Computed values

| Formula | Space group | Functional | Result |
|---|---|---|---|
| RaFeOsO6 | P312 | r²SCAN+U | electron mass m* in the basal (ab) plane 1.3 m_0; effective mass of electrons along the crystallographic c axis 17 m_0 |
| Y2B3C2 | Cmmm | r²SCAN | (ρλ)_max (worst transport axis) 17.5 ×10⁻¹⁶ Ω m² |
| Al<sub>4</sub>ZnAg<sub>3</sub> | Immm, no. 71 | r²SCAN | real permittivity ε′ at 633 nm -12; dielectric loss factor ε″ at 633 nm wavelength 35 |
| GaLaTe<sub>2</sub> | R-3m, no. 166 | r²SCAN+rVV10 | average volume per atom 33.9 Å^3/atom |